Within SevenNet-0 (machine-learned potential), Sr2Ni2SnSi3 (space group Cm) is found to have a shear modulus (Hill average) of 19.67 GPa, a Young's modulus (Hill average) of 54.00 GPa, a highest zone-centre vibration of the computed cell of 327.1 cm⁻¹, an energy of mixing from SrNiSi2 and SrNiSn2 in the Cmcm structure of 32.40 meV/atom, a Poisson's ratio (Hill average) of 0.373 and a longitudinal speed of sound in a polycrystal of 4.349 km/s.

Zr4BTe4 (space group C2/m) was studied in PET-OMAD-S (machine-learned potential), where its shear modulus (Hill average) equals 42.03 GPa, its Young's modulus (Hill average) equals 101.5 GPa, its Poisson's ratio (Hill average) equals 0.207, its longitudinal speed of sound in a polycrystal equals 4.028 km/s, its transverse speed of sound in a polycrystal equals 2.448 km/s and its elastic Debye temperature equals 281.9 K.

Ba2SrAlO (space group P4/mmm) was studied in MACE-MPA-0 (machine-learned potential), where its shear modulus (Hill average) equals 23.88 GPa, its Young's modulus (Hill average) equals 58.42 GPa, its highest zone-centre vibration of the computed cell equals 205.3 cm⁻¹, its Poisson's ratio (Hill average) equals 0.223, its longitudinal speed of sound in a polycrystal equals 3.952 km/s and its transverse speed of sound in a polycrystal equals 2.359 km/s.

Within PET-OMat-S (machine-learned potential), Cu4Ni2SiGeO10 (space group Cm) is found to have a shear modulus (Hill average) of 42.39 GPa, a Young's modulus (Hill average) of 112.8 GPa, a highest zone-centre vibration of the computed cell of 917.6 cm⁻¹, an energy of mixing from Cu2NiSiO5 and Cu2NiGeO5 in the C2/m structure of 1.363 meV/atom, a Poisson's ratio (Hill average) of 0.330 and a longitudinal speed of sound in a polycrystal of 5.837 km/s.

Within PBEsol, SrMg2Ag4 (space group I4/mmm) is found to have a shear modulus (Hill average) of 23.96 GPa, a Young's modulus (Hill average) of 63.48 GPa, an elastic constant C11 of 102.8 GPa, an elastic constant C12 of 54.03 GPa, an elastic constant C13 of 31.17 GPa and an elastic constant C33 of 106.4 GPa.

Within PET-OMat-S (machine-learned potential), ScPdCu4 (space group F-43m) is found to have a shear modulus (Hill average) of 42.54 GPa, a Young's modulus (Hill average) of 114.8 GPa, an elastic constant C11 of 181.5 GPa, an elastic constant C12 of 99.96 GPa, an elastic constant C44 of 43.78 GPa and a highest zone-centre vibration of the computed cell of 326.6 cm⁻¹.

Within LDA, Na2SnCl4 (space group Cmmm) is found to have a shear modulus (Hill average) of 11.54 GPa, a Young's modulus (Hill average) of 29.68 GPa, a Poisson's ratio (Hill average) of 0.286, a longitudinal speed of sound in a polycrystal of 3.549 km/s, a transverse speed of sound in a polycrystal of 1.943 km/s and an elastic Debye temperature of 224.3 K.

Li4MgZnCd2As4 (space group I-42m) was studied in PET-MAD-S 1.6 (machine-learned potential), where its shear modulus (Hill average) equals 37.68 GPa, its Young's modulus (Hill average) equals 91.33 GPa, its highest zone-centre vibration of the computed cell equals 364.1 cm⁻¹, its energy of mixing from Li2MgCdAs2 and Li2ZnCdAs2 in the P-4m2 structure equals 2.148 meV/atom, its Poisson's ratio (Hill average) equals 0.212 and its longitudinal speed of sound in a polycrystal equals 4.748 km/s.

ScRu4Sn6 (space group I-42m) was studied in PET-OMAD-S (machine-learned potential), where its shear modulus (Hill average) equals 60.87 GPa, its Young's modulus (Hill average) equals 158.2 GPa, its elastic constant C11 equals 226.0 GPa, its elastic constant C12 equals 71.04 GPa, its elastic constant C13 equals 95.76 GPa and its elastic constant C33 equals 207.6 GPa.

Within SOGGA, mercury(II) sulfide (space group Cmc21) is found to have a shear modulus (Hill average) of 15.51 GPa, a Young's modulus (Hill average) of 42.94 GPa, a Poisson's ratio (Hill average) of 0.384, a longitudinal speed of sound in a polycrystal of 3.278 km/s, a transverse speed of sound in a polycrystal of 1.422 km/s and an elastic Debye temperature of 163.2 K. When HgS (cinnabar, P3121) is measured, the longitudinal speed of sound is 2.4 km/s and the transverse speed of sound is 1.27 km/s. When HgS (phase not stated) is measured, the Debye temperature is 152 K (calorimetric, extrapolated to 0 K).

Within PET-OMat-S (machine-learned potential), SrNi2Ge (space group R-3m) is found to have a shear modulus (Hill average) of 30.31 GPa, a Young's modulus (Hill average) of 79.31 GPa, an elastic constant C11 of 167.9 GPa, an elastic constant C12 of 77.17 GPa, an elastic constant C13 of 20.49 GPa and an elastic constant C33 of 95.84 GPa.

Within PET-OMat-S (machine-learned potential), Au3InSb2 (space group Cmcm) is found to have a shear modulus (Hill average) of 13.21 GPa, a Young's modulus (Hill average) of 37.45 GPa, a highest zone-centre vibration of the computed cell of 162.7 cm⁻¹, a Poisson's ratio (Hill average) of 0.418, a longitudinal speed of sound in a polycrystal of 2.926 km/s and a transverse speed of sound in a polycrystal of 1.100 km/s.